{"formula": "niobium subcarbide", "sg": "P-3m1, no. 164", "case": "dilute Ru impurity", "xc": "r²SCAN", "heat of solution of Ru on Nb's site [eV]": 1.00, "heat of solution of Ru on Nb's site at saturation [eV]": 1.37, "change of volume by one atom of Ru on Nb's site [Å³]": -4.3}